DFT results

hydroxylated alpha-phase Al$_{2}$O$_{3}$ (0001) with 15.3 × 10¹⁴ bridging OH groups per cm², Al atom (in C4H10AlO4; bonded to 2 O, and to 3 O of the surface) of the adsorbed product of the step O-AlMe(OiPr)* + O3 → O-Al(OiPr)(OOOMe)* (earlier: AlMe2(OiPr) monomer binds at O-H and loses Me as CH4), coverage 0.73 per nm² / r2SCAN+rVV10 (remark: the product may have lower forms) / shortest Al–O bond length: 1.78 Å / largest bond length d(Al–O): 1.81 Å / shortest Al(adsorbate)–O(surface) bond length: 1.77 Å / distance from Al to the farthest surface O atom bonded to it: 2.06 Å / vertical position with respect to the top non-H surface atom prior to adsorption: 1.2 Å